Calculated properties

Q: What does r²SCAN give for LiTlMgGeSe₄ (space group I4̄)?
A: The volume is 26.2 Å³/atom.

Task: estimate the r²SCAN result for NiGa₂ (space group Fm3̄m).
Answer: shear modulus 43 GPa and Young's modulus 115 GPa

Task: estimate the r²SCAN result for GeAs₂ (space group Pnnm).
Answer: formation energy 0.15 eV/atom

Task: estimate the r²SCAN result for SrY₄Si₃O₁₃ (space group P6̄).
Answer: bulk modulus 142 GPa

Task: estimate the r²SCAN result for YCuSb (space group R3m).
Answer: formation energy -0.83 eV/atom

Task: estimate the r²SCAN result for La₂GaSe (space group Cmcm).
Answer: volume 28.7 Å³/atom

Q: What does r²SCAN give for Ba₈Sr₈Ca₇GdMo₈O₄₇N (space group P1)?
A: The volume is 14.4 Å³/atom.

Q: What does r²SCAN give for Mn₃Co₂Te (space group Cmcm)?
A: The bulk modulus is 99 GPa.

Task: estimate the r²SCAN result for ordered Hf₀.₅Zr₀.₅O₂ (space group P1̄).
Answer: shear modulus 97 GPa and Young's modulus 251 GPa

Task: estimate the r2SCAN+rVV10 result for CsRbC2O4 (space group P21/c).
Answer: magnetic moment 0.00 μB/atom

Q: What does r²SCAN give for CsLi₂AlO₃ (space group Ama2)?
A: The shear modulus is 44 GPa and the Young's modulus is 110 GPa.

Q: What does HSE06 give for AgZn₂RhO₄ (space group P3̄m1)?
A: The formation energy is -1.09 eV/atom.

Q: What does HSEsol give for Mg₇Be₁₅In₂Te₂₄ (space group P1)?
A: The calculated band gap with spin-orbit coupling is 0.96 eV, the density is 4.82 g/cm³ and the energy above competing phases is 88 meV/atom.

Task: estimate the r²SCAN result for Sr3Ti4O11 (space group Cmmm).
Answer: volume 11.7 Å³/atom

Task: estimate the r2SCAN+rVV10 result for TaS₂ (space group P3̄).
Answer: magnetic moment 0.00 μB/atom

Q: What does r²SCAN give for Mn₂Al (space group I4/mmm)?
A: The spin polarisation of the current, negative for the minority spin is 0.00 %, the lowest plasma frequency of any direction is 2.82 eV, the highest plasma frequency of any direction is 5.84 eV, the resistivity times mean free path is 11.4 10⁻¹⁶ Ω m², the resistivity times mean free path, along the best axis is 6.4 10⁻¹⁶ Ω m² and the resistivity times mean free path, along the worst axis is 18.7 10⁻¹⁶ Ω m².

Q: What does r2SCAN+rVV10 give for the (101) LiVO₃·H₂O surface (space group P2₁/m)?
A: The surface energy is 0.54 J/m2.

Task: estimate the r2SCAN+rVV10 result for Ba₂HfS₄ (space group I4/mmm).
Answer: volume 27.2 Å³/atom

Task: estimate the G0W0 from r2SCAN result for full-Heusler Fe2TaAl (space group Fm-3m) (start: r²SCAN).
Answer: least direct gap by G0W0 from r2SCAN 0.72 eV and excess of the least direct gap over the band gap by G0W0 from r2SCAN 0.20 eV

Task: estimate the r2SCAN+rVV10, for its lowest face result for Na₃Cu₂₆ (space group P4/mmm).
Answer: surface energy 0.29 J/m² and work function 2.80 eV

Q: What does r²SCAN give for Nd₂ScSi₂ (space group P4/mbm)?
A: The volume is 24.2 Å³/atom.

Q: What does r²SCAN give for kesterite Cu₂ZnGeS₄?
A: The electronic permittivity by r2SCAN is 7.93.
When Cu2ZnGeS4 (phase not stated) is measured, the electronic permittivity is 6.3 (Sellmeier extrapolation to infinite wavelength, spectroscopic ellipsometry).

Q: What does r²SCAN give for ZrNTe (space group P4/nmm)?
A: The volume is 22.9 Å³/atom.

Task: estimate the PBEsol result for GaThO (space group Cmcm).
Answer: bulk modulus 109 GPa

Q: What does r²SCAN give for a neutral missing Al atom (VAl) in AlTaN₂ (space group P6₃/mmc) (aluminum-rich environment)?
A: The formation energy is 2.05 eV.

Q: What does r²SCAN give for Nb₁₅CrC₁₆ (space group Im3̄m)?
A: The volume is 11.2 Å³/atom.

Task: estimate the r2SCAN+rVV10 result for Pa(OH)₅·H₂O (space group Cm).
Answer: magnetic moment 0.00 μB/atom

Task: estimate the r²SCAN result for the (110) Sr₂₀O₈(AsO₃)₅(AsO₄)₃ surface (space group P1) (remark: may be polar).
Answer: surface energy 0.68 J/m2

Q: What does r²SCAN give for Ta31Sb5Se4 (space group P4) (remark: the magnetic order is undecided)?
A: The largest atomic moment is 0.20 μB, the magnetisation is 0.01 T, the size of the spin polarisation at Fermi level is 0.00 % and the lead of parallel spins over the best other order is 0.0 meV per magnetic atom.

Task: estimate the PBEsol result for Zn₁₂As₇Te₂ (space group C2/m).
Answer: formation energy -0.13 eV/atom

Task: estimate the harmonic phonons (r2SCAN, with PBEsol+U's Born charges) result for CuMn14Se14At (space group I-4) (element: At).
Answer: lowest optical phonon at Γ (negative if imaginary) by r2SCAN 39 cm⁻¹, highest phonon at Γ without the LO shift by r2SCAN 250 cm⁻¹, lowest phonon among the waves that double the cell (negative if imaginary) by r2SCAN 32 cm⁻¹, most imaginary phonon (negative, or 0 if there is none) by r2SCAN 0 cm⁻¹, top of the phonon spectrum by r2SCAN 262 cm⁻¹ and mean phonon frequency by r2SCAN 145 cm⁻¹

Q: What does r2SCAN, harmonic give for CsSc₄Se₆ (space group P2/m)?
A: The lowest optical phonon at Γ (negative if imaginary) by r2SCAN is 37 cm⁻¹, the highest phonon at Γ without the LO shift by r2SCAN is 293 cm⁻¹, the lowest phonon among the waves that double the cell (negative if imaginary) by r2SCAN is 16 cm⁻¹, the most imaginary phonon (negative, or 0 if there is none) by r2SCAN is 0 cm⁻¹, the top of the phonon spectrum by r2SCAN is 293 cm⁻¹ and the mean phonon frequency by r2SCAN is 149 cm⁻¹.